Calculated properties

SevenNet-l3i5 (machine-learned potential) run on La3In3Sc2O12 (R3) finished: In3ScO6–La3ScO6 mixing energy (R-3 endmembers as reference) = 39.77 meV per atom